Simulation summary

r²SCAN+rVV10 run on a-Ge₂₄Sb₂₈Te₂₃Se₂₅ (remark: a learned potential made the glass) finished: average Z*(Ge) = 2.17 e, average Z*(Sb) = 1.95 e, average Z*(Se) = -2.36 e, average Z*(Te) = -2.06 e
r²SCAN with HSE06's shift run on amorphous In65Al35 oxide (remark: a learned potential made the glass) finished: refractive index n at λ = 633 nm = 1.974
r²SCAN+rVV10 run on amorphous Hf74Al19Si7 oxide (remark: a learned potential made the glass; this method failed its lab check; its conductivities tend to be low) finished: AF thermal conductivity at 600 K = 0.991 W/(m·K)
r²SCAN+rVV10 run on a-(SnO₂)₀.₅₆(ZnO)₀.₂₉₇(In₂O₃)₀.₁₄₃ (remark: a learned potential made the glass; this method failed its lab check; its conductivities tend to be low) finished: AF thermal conductivity at 100 K = 0.444 W/(m·K), AF thermal conductivity at 150 K = 0.582 W/(m·K), AF thermal conductivity at 200 K = 0.676 W/(m·K), AF thermal conductivity at 250 K = 0.741 W/(m·K), AF thermal conductivity at 400 K = 0.842 W/(m·K), AF thermal conductivity at 500 K = 0.872 W/(m·K)
r²SCAN+rVV10 run on a-Si₀.₆₆B₀.₃₄O₀.₅₇₉N₀.₈₃₄ (remark: a learned potential made the glass) finished: harmonic phonon specific heat at 500 K = 1.04 J/(g K), harmonic phonon specific heat at 600 K = 1.12 J/(g K)
r²SCAN run on amorphous 54La₂O₃·46Ta₂O₅ (remark: a learned potential made the glass) finished: static relative permittivity = 21.093
r²SCAN+rVV10 run on amorphous 71SiO₂·29CaO (remark: a learned potential made the glass; this method failed its lab check; its conductivities tend to be low) finished: Allen–Feldman thermal conductivity κAF at room temperature = 0.800 W/(m·K), thermal diffusivity D at room temperature = 0.423 mm²/s
r²SCAN+rVV10 run on a-Si₀.₇₁Sr₀.₂₉O₀.₅₄₁N₀.₇₇₉ (remark: a learned potential made the glass) finished: volumetric mass density = 3.419 g/cm^3, elastic modulus = 116.332 GPa, mean cation coordination number = 4.866, mean bond distance = 2.118 Å, formation energy per atom = -1.957 eV/atom